Simulation summary

1. Li-doped SnS (10^19.3 cm⁻³) grown at 525 °C with an anion share of 0.7: r2SCAN decimal logarithm of the hole number density per cubic centimetre 19.95, log10 of the compensating charge density in e/cm³ 13.83, solid solubility as log10(atoms/cm³) 20.46, thermodynamic supersaturation -0.326 eV